Computed values

Formula	Space group	Functional	Average DOS within approximately ±0.2 eV of the Fermi level [states/eV per atom]
CaRuBN	P4/nmm	HSEsol	0.402